Compound	Case	Theory	Remark	Net p spin on the atom (in its PAW sphere) [electrons]
w-aluminium nitride	interstitial N next to a Si-for-Al substitution, charge +1, spin 1/2, about Cs symmetry, nucleus: N with 1 N at 1.35 Å, 1 Si at 1.70 Å and 3 Al at 2.17 to 2.24 Å, part of the defect and with the most spin	HSE06	-	0.318
m-hafnium(IV) oxide	W-for-Hf substitution next to a Mg-for-Hf substitution, charge -2, spin 1, about C1 symmetry, nucleus: O with 2 Hf at 2.04 to 2.09 Å and 1 W at 2.06 Å, 2.06 Å from the atom with the most spin	HSE06	-	0.022
baddeleyite (zirconium(IV) oxide)	Ti-for-Zr substitution next to a N-for-O substitution, charge 0, spin 1/2, on the O site with 3 Zr at a mean 2.09 Å, about C1 symmetry, nucleus: O with 3 Zr at 2.05 to 2.16 Å, 2.83 Å from the atom with the most spin	HSE06	this charge is never the stable one	0.018